DFT results

r²SCAN+rVV10 run on CuTeSe4 (space group P2/c) finished: ε_1 at 633 nm = 3.1, ε″(633 nm) = 19
r²SCAN+U run on K2UTaO6 (space group Fm-3m) finished: average partial charge on potassium by Bader partitioning = 0.84 e, average partial charge on uranium by Bader partitioning = 2.86 e, average partial charge on tantalum by Bader partitioning = 3.04 e, average partial charge on oxygen by Bader partitioning = -1.26 e
DFT-r2SCAN run on La3InSn4 (space group Fmm2) finished: mean La Bader volume = 24.8 Å^3, mean In Bader volume = 29.2 Å^3, mean Sn Bader volume = 33.4 Å^3
r²SCAN+U+rVV10 run on MnPuI6 (space group P-31m) finished: electron effective mass along c = 6.0 m₀
DFT-r2SCAN run on Zn8As5P (space group F-43m) finished: calculated VBM–CBM gap = 0.00 eV
DFT-r2SCAN run on TiRh5Ga2 (space group I4/mmm) finished: imaginary part of the dielectric constant due to interband transitions at 0.5 eV = 57, imaginary part of the dielectric constant due to interband transitions at 0.75 eV = 64, imaginary part of the dielectric constant due to interband transitions at 1 eV = 48, imaginary part of the dielectric constant due to interband transitions at 1.25 eV = 45, imaginary part of the dielectric constant due to interband transitions at 1.5 eV = 36, imaginary part of the dielectric constant due to interband transitions at 2 eV = 36
r²SCAN+rVV10 run on Co2PdSe6 (space group C2/m) finished: magnetic moment = 0.00 μ_B/atom
DFT-r2SCAN run on EuTiV2O8 (space group C2) finished: V_zz at the Eu nucleus = 16.7 ×10²¹ V/m², EFG asymmetry (Eu) = 0.92, magnitude of the Eu quadrupole coupling constant = 366 MHz, highest pure quadrupole resonance frequency of europium = 97.9 MHz, V_zz at the Ti nucleus = -2.62 ×10²¹ V/m², EFG asymmetry (Ti) = 0.82